DFT results

When an O atom (bonded to 3 Ga; 3.27 Å from the defect) at an O vacancy (charge 0; the missing O was bonded to 3 Ga; nearest metals Ga at 1.5 Å, Ga at 1.6 Å, Ga at 2.3 Å, In at 3.1 Å and Ga at 3.4 Å) in In-Ga-O in the amorphous phase (In:Ga at. ratio 1:5) is calculated with r²SCAN (remark: such values missed their lab check; a learned potential made the glass), the ¹⁷O quadrupolar coupling constant C_Q is 4.58 MHz and the η (EFG) is 0.29. When an O atom (bonded to 1 Ga and 3 Zn at 1.88 to 2.04 Å) in Ga-Zn-O in the amorphous phase (Ga:Zn at. ratio 1:5) (quenched structure 1, no defects) is calculated with LAK on r2SCAN geometries (remark: such values missed their lab check; a learned potential made the glass), the ¹⁷O quadrupolar coupling constant C_Q is 2.81 MHz.